Computed values

crystal & symmetry & method & formation energy from the elements [eV per atom] & expt. \\
\hline
B6C & R-3m & r²SCAN & 0.0 & - \\
SbAsS3 & P21/c & r2SCAN+rVV10 & -0.2 & - \\
Sr3Al2O6 (tristrontium aluminate) & R-3 & r²SCAN & -3.2 & Sr3Al2O6 (Pa-3): formation enthalpy = -844.79 kcal/mol (298 K) \\
Ba3CuAg & P21/m & r2SCAN+rVV10 & -0.1 & - \\
BaCu9Ge4 & I4/mcm & PBEsol & -0.2 & - \\
Pr2Ni2In & P4/mbm & r²SCAN & -0.4 & - \\
Ba15Hf16SnO48 & I4mm & r2SCAN0 & -3.6 & - \\
CuMg30AlO32 & P4/mmm & HSE06 & -2.7 & - \\